Simulation summary

r2SCAN with HSE06 band edges predicts that gallium-site praseodymium (Pr_{Ga}) in Ga2GeSe (I-42d) has a number of unpaired non-4f electrons (q = +2) of 0.00, a number of unpaired non-4f electrons (q = +1) of 1 and a number of unpaired non-4f electrons (q = 0) of 0.00.